Calculated properties

We ran G0W0@ωB97X-D3(BJ)//ωB97X-D3(BJ) on gaseous NbCl5(CO) (name: carbonylpentachloroniobium) (remark: not checked against measurements) and found that its E_B of occupied level 1 (numbered from the HOMO, degenerate levels grouped) is 10.9 eV, its E_B of occupied level 2 (numbered from the HOMO, degenerate levels grouped) is 11.6 eV, its E_B of occupied level 3 (numbered from the HOMO, degenerate levels grouped) is 11.8 eV, its E_B of occupied level 4 (numbered from the HOMO, degenerate levels grouped) is 13.0 eV, its E_B of occupied level 5 (numbered from the HOMO, degenerate levels grouped) is 13.7 eV and its E_B of occupied level 6 (numbered from the HOMO, degenerate levels grouped) is 13.8 eV.
We ran G0W0@ωB97X-D3(BJ)//ωB97X-D3(BJ) on gaseous MoSF2 (name: difluorosulfidomolybdenum) (remark: not checked against measurements) and found that its E_B of occupied level 1 (numbered from the HOMO, degenerate levels grouped) is 9.5 eV, its E_B of occupied level 2 (numbered from the HOMO, degenerate levels grouped) is 9.9 eV, its E_B of occupied level 3 (numbered from the HOMO, degenerate levels grouped) is 11.1 eV, its E_B of occupied level 4 (numbered from the HOMO, degenerate levels grouped) is 11.6 eV, its E_B of occupied level 5 (numbered from the HOMO, degenerate levels grouped) is 11.7 eV and its E_B of occupied level 6 (numbered from the HOMO, degenerate levels grouped) is 12.1 eV.